Simulation summary

| crystal | space group | system | theory | result |
|---|---|---|---|---|
| BaYAgTe3 | Cmcm | H_{i} | r²SCAN+rVV10, against HSE06's band edges | E_f(H_i⁺, EF = E_VBM) 1.33 eV |
| TlDy4In3Se8 | P-6m2 | H_{i} | the study of a defect (r²SCAN+rVV10, against HSE06's band edges) | E_f(H_i⁺, EF = E_VBM) 1.91 eV; ΔHf of the defect at EF = E_VBM + Eg/2 in its most favorable growth limit 1.20 eV |
| In2SbP | I-42d | interstitial H | r²SCAN, against HSE06's band edges | E_f(H_i⁺, EF = E_VBM) 0.99 eV |
| HoZnPO | P4/nmm | H_{i} | the study of a defect (r²SCAN, against HSE06's band edges) | E_f(H_i⁺, EF = E_VBM) 0.99 eV; ΔHf of the defect at EF = E_VBM + Eg/2 in its most favorable growth limit 1.99 eV |